Q: What does DFT (r2SCAN) give for Sb dissolved in RuSi (ruthenium monosilicide) (Pm-3m) (chemical potentials bounded by the elemental phases or spontaneous vacancy formation, competing compounds not considered) (remark: this method missed its lab check; may not be converged with the cell's size; this route is in doubt)?
A: The equilibrium activation energy for diffusion by the Ru vacancy mechanism, relative to its most stable site (Ru-rich limit) is 6.87 eV and the activation energy for Ru-vacancy-mediated diffusion at equilibrium under Si-rich conditions, referenced to the most stable site is 6.06 eV.